Simulation summary

With DFT (r2SCAN), we obtain for a-Zr0.73W0.27 (remark: a learned potential made the glass; this method failed its lab check) a total thermal conductivity k (600 K) of 11.1 W/m-K.
Calculations on amorphous Ta69Ti21Zr10 with DFT (r2SCAN) (remark: a learned potential made the glass; some cells are partly ordered; this method failed its lab check) yield a total thermal conductivity k (100 K) of 2.07 W/m-K, a total thermal conductivity k (150 K) of 2.95 W/m-K, a total thermal conductivity k (200 K) of 3.82 W/m-K, a total thermal conductivity k (250 K) of 4.69 W/m-K, a total thermal conductivity k (400 K) of 7.31 W/m-K and a total thermal conductivity k (500 K) of 9.08 W/m-K.
Calculations on melt-quenched amorphous Mo0.47N0.33W0.2 with DFT (r2SCAN) (remark: a learned potential made the glass; this method failed its lab check) yield a total thermal conductivity k (600 K) of 8.94 W/m-K.
Calculations on a-Ni0.36Ir0.28Al0.2P0.16 with DFT (r2SCAN) (remark: a learned potential made the glass; this method failed its lab check) yield a total thermal conductivity k (600 K) of 8.48 W/m-K.
With DFT (r2SCAN), we obtain for amorphous Zr65W14Cu12Si9 (remark: a learned potential made the glass; this method failed its lab check) a total thermal conductivity k (600 K) of 9.41 W/m-K.
With DFT (r2SCAN), we obtain for amorphous Ni50Ti28B22 (remark: a learned potential made the glass; this method failed its lab check) a total thermal conductivity k (600 K) of 7.95 W/m-K.
Calculations on a-W0.51B0.36Zr0.13 with DFT (r2SCAN) (remark: a learned potential made the glass; this method failed its lab check) yield a total thermal conductivity k (100 K) of 1.62 W/m-K, a total thermal conductivity k (150 K) of 2.31 W/m-K, a total thermal conductivity k (200 K) of 2.97 W/m-K, a total thermal conductivity k (250 K) of 3.63 W/m-K, a total thermal conductivity k (400 K) of 5.56 W/m-K and a total thermal conductivity k (500 K) of 6.85 W/m-K.
With DFT (r2SCAN), we obtain for a-Ni0.66B0.15P0.11Si0.08 (remark: a learned potential made the glass; this method failed its lab check) a total thermal conductivity k (100 K) of 2.10 W/m-K, a total thermal conductivity k (150 K) of 3.02 W/m-K, a total thermal conductivity k (200 K) of 3.87 W/m-K, a total thermal conductivity k (250 K) of 4.70 W/m-K, a total thermal conductivity k (400 K) of 7.12 W/m-K and a total thermal conductivity k (500 K) of 8.74 W/m-K.